Simulation summary

crystal  space group  functional  remark  hole conductivity effective mass (directional harmonic mean) [mₑ]
SrZnAsI  Pmm2  DFT (PBEsol)  doubtful  2.250
Tl₂Na₂PBr  P4mm  DFT (PBE)  doubtful: the gap is so narrow that the bands may be inverted  0.569